Simulation summary

TM run on GaAl5 (space group P-3m1), neutral Ga vacancy, 24-atom cell, Ga-rich (remark: doubtful: it includes the strain energy of another functional's geometry) finished: defect formation energy = 0.63 eV
N12 run on trigonal Sn2In7Ag3 (space group P3m1), neutral tin-on-indium antisite defect (site 2 of 7), 36-atom cell, chemical potentials of the pure elements (remark: doubtful: it includes the strain energy of another functional's geometry) finished: defect formation energy = -0.10 eV
DFT-PBEsol run on orthorhombic Zn7CdSe2Te6 (space group Pmm2), neutral interstitial copper atom, 32-atom cell, chemical potentials of the pure elements finished: defect formation energy = 2.06 eV
r²SCAN-L run on rhombohedral IrRu4 (space group R-3m), neutral interstitial nitrogen atom, 35-atom cell, Ru-rich growth conditions (remark: doubtful: it includes the strain energy of another functional's geometry) finished: defect formation energy = 0.73 eV
PET-OMat-S (machine-learned potential) run on Ni3Sn4 (space group R-3m), neutral Sn vacancy (10-fold site), 28-atom cell, Sn-rich finished: defect formation energy = 1.33 eV
PET-OMat-S (machine-learned potential) run on CdZnSeTe (space group I212121), neutral Te vacancy (site 2 of 2), 32-atom cell, from the pure elements finished: defect formation energy = 2.44 eV
SevenNet-l3i5 (machine-learned potential) run on Ti7Co3 (space group P63mc), neutral Ti interstitial, 40-atom cell, Ti-rich finished: defect formation energy = 1.75 eV
DFT-r2SCAN run on trigonal AuMgP (space group P3m1), neutral magnesium-on-gold antisite defect (3-fold site), 24-atom cell, chemical potentials of the pure elements finished: defect formation energy = -0.55 eV
DFT-PBEsol run on orthorhombic Ru2BaGe2 (space group Fddd), neutral ruthenium self-interstitial, 30-atom cell, chemical potentials of the pure elements finished: defect formation energy = 2.38 eV
r²SCAN-L run on monoclinic Ag4Mg7Ca3 (space group C2/m), neutral vacant magnesium site (site 3 of 4), 42-atom cell, chemical potentials of the pure elements (remark: doubtful: it includes the strain energy of another functional's geometry) finished: defect formation energy = 0.94 eV
DFT-r2SCAN run on monoclinic ZnHg2Cd5S8 (space group Cm), neutral vacant cadmium site (site 3 of 5), 48-atom cell, chemical potentials of the pure elements finished: defect formation energy = 4.35 eV
rVV10 run on trigonal WTa2Se4Te2 (space group P3m1), neutral vacant selenium site (site 3 of 4), 36-atom cell, chemical potentials of the pure elements (remark: doubtful: the cell isn't fully relaxed) finished: defect formation energy = 2.26 eV